| compound | symmetry | case | functional | remark | top optical phonon [cm-1] |
|---|---|---|---|---|---|
| TiVCo2P2 | P-4m2, tetragonal | - | r2SCAN | without LO-TO splitting | 391 |
| PbSi7C2Ge6 | Imm2 | - | PBEsol | without LO-TO splitting | 624 |
| Sn2GeSi9 | P3m1, trigonal | under uniaxial strain of +2.4% in the [0001] direction, other dimensions fixed | PBEsol | without LO-TO splitting | 459 |
| Ti2TaB6 | P6/mmm, hexagonal | - | MACE-MPA-0 (machine-learned potential) | without LO-TO splitting | 900 |
| ordered Sn0.25Si0.375Ge0.375 | Pm, monoclinic | +1% [001] uniaxial strain | GFN1-xTB (tight binding) | without LO-TO splitting | 366 |
| Rb2LiBi | Cmcm, orthorhombic | ε_biax = +2% in the (001) plane | PBEsol | without LO-TO splitting | 400 |
| K2YO6I | Fm-3m, cubic | - | PBEsol | without LO-TO splitting | 780 |
| MgCdHg2Te4 | Cm, monoclinic | - | MACE-MPA-0 (machine-learned potential) | without LO-TO splitting | 223 |
| RhPdCu6 | P4/mmm, tetragonal | - | PBEsol | without LO-TO splitting | 255 |
| CdHgSeTe | Pm, monoclinic | +0.8% [001] uniaxial strain | r2SCAN | without LO-TO splitting | 169 |
| B4P2BiSb | P-4m2, tetragonal | - | HISS | without LO-TO splitting | 753 |
| Mg2Zn2S3Te | Amm2, orthorhombic | under 4 GPa pressure | PBEsol | without LO-TO splitting | 420 |